Q: What does r²SCAN+rVV10 shifted to the HSE06 gap give for Li2B2O4(OH)4 (space group P21/c)?
A: The n∞ is 1.54, the ion-clamped dielectric constant is 2.38, the n at 589 nm is 1.55, the birefringence in the long-wavelength limit is 0.122, the birefringence value (Δn) at λ = 589 nm is 0.128 and the Abbe value is 78.

Task: estimate the r²SCAN+rVV10 shifted to the HSE06 gap result for C22H26O6S (space group Amm2).
Answer: photon energy hν at the 1 per micron onset of direct absorption 3.95 eV, theoretical absorption onset relative to the band gap 0.13 eV, photon energy hν at the 10 per micron onset of direct absorption 3.95 eV, direct absorption coefficient at 589 nm 0.00 per μm and ideal solar cell efficiency η (thickness L = 0.5 μm, direct absorption) 0.0 %